First-principles data

- Ba₂IrC₆ in Fm3̄m, #225: HSE06 volume 14 Å³ per atom
- Ag₂AlGaO₄ in C2/m, #12: MACE-MPA-0 (machine-learned potential) elastic constant C44 29.23 GPa, highest zone-centre vibration of the computed cell 656.4 cm⁻¹, Poisson's ratio (Hill average) 0.317, longitudinal speed of sound in a polycrystal 5.948 km/s, transverse speed of sound in a polycrystal 3.081 km/s, elastic Debye temperature 448.3 K
- Al₄NP₂Sb in P1, #1: AM05 theoretical band gap 0.0 eV
- Y₃Ta₂N₅O₂ in I4/mmm, #139, constrained to the La₃Ta₂N₅O₂ lattice: EV93 hole mass (harmonic mean over directions) 0.860 m_e